Computed values

| formula | case | theory | remark | change in apparent activation energy relative to the clean surface, both measured from the gas phase [eV] |
|---|---|---|---|---|
| reaction Ru(C6H6)(chd)* → Ru(chd)* + C6H6* on Ru(0001) precovered with 5.0 O per nm² | 1.59 nm² cell, chd: 1,3-cyclohexadiene | RPBE//rev-vdW-DF2 | the clean surface's value is doubtful; DFT didn't follow the whole path; the saddle is mainly another motion than the bond's breaking | 0.68 |